First-principles data

r²SCAN gives MoLiCs₂F₆ (Fm-3m, no. 225) a largest on-site spin moment of 2.500 μ_B.

HSE06@PBE predicts that Zn2GeSiN4 (P21) (+2.25% shear strain between [001] and [010]) has a computed direct band gap of 4.159 eV.

PW91 predicts that γ-AlTi (remark: without LO-TO splitting) has a highest phonon wavenumber at q = 0 (without LO–TO splitting) of 298 cm⁻¹.

revPBE gives InMg₃ (Pm-3m, no. 221) (constrained to the Ag₃In lattice) a density of states within about 0.2 eV of the Fermi energy of 0.368 states/eV per atom and a mean carrier speed at the Fermi energy of 10.09 10⁵ m/s.